{"compound": "GdHf6NbO16", "space_group": "P1", "method": "r²SCAN", "calculated energy band gap [eV]": 3.36}
{"compound": "H6MoO6Y6", "space_group": "#148", "method": "HSE06", "calculated energy band gap [eV]": 1.23}
{"compound": "BeRb2Se2SiTe2", "space_group": "#15", "method": "HSE06", "calculated energy band gap [eV]": 2.63}
{"compound": "K2Mo2O7", "space_group": "#2", "method": "HSE06", "calculated energy band gap [eV]": 4.87}